Simulation summary

Pt5Al7 (No. 38) by DFT (r2SCAN) => cell volume per atom 15.0 Å³/atom
FrKAgAuTe2 (No. 156) by hybrid DFT (HSE06) => calculated minimum direct band gap 0.182 eV
Hf3Pd2Ni2P4 (No. 6) by hybrid DFT (HSE06) => calculated band gap 0.00 eV
Ba2PbZr3O9 (C2), +2.4% biaxial strain in the (100) plane by DFT (PBEsol) => E(ε) − E(0) 12.91 meV atom⁻¹, average in-plane stress (tensile positive) 5.900 GPa